1. CaCuRhO4 in Imma, (101) surface, ending in Ca over O: r²SCAN work function 3.41 eV
2. La3YAl8 in P3m1, (10-11) surface, ending in La over LaAl: r²SCAN work function 2.59 eV
3. La2Au4Zn3Al in P-4m2, (1 0 0) face, top layer LaAu2ZnAl, then LaAu2Zn2: r²SCAN work function 4.02 eV
4. MoSi2-type Hf2Cu in I4/mmm, (103) surface, ending in Hf2Cu over Hf2Cu: r²SCAN work function 4.12 eV
5. cubic BaBiO3 in Fm-3m, (2 1 1) face, top layer half a plane of BaBiO, then 2 O: r²SCAN work function 3.40 eV
6. Ca3Ag2Al7 in R-3m, (0001) face, top layer half a plane of Al, then Ca: r²SCAN work function 2.93 eV
7. Zr2Nb2C3 in C2/m, (1 0 0) face, top layer half a plane of C, then Zr: r²SCAN work function 4.88 eV
8. AgCuZnGeTe4 in I-4, (1 1 0) face, top layer half a plane of Te, then ZnGe: r²SCAN+rVV10 work function 5.01 eV
9. YNi6Si4 in P-6m2, (10-10) face, top layer 2 Ni, then Si: r²SCAN work function 4.47 eV
10. B2 CoAl in Pm-3m, (100) surface, ending in Co over Al: r²SCAN work function 4.20 eV
11. NbFeGe in Amm2, (1 2 0) face, top layer Nb, then Fe: r²SCAN work function 3.58 eV
12. HoH2 in Fm-3m, (1 0 0) face, top layer 2 H, then Ho: r²SCAN work function 5.24 eV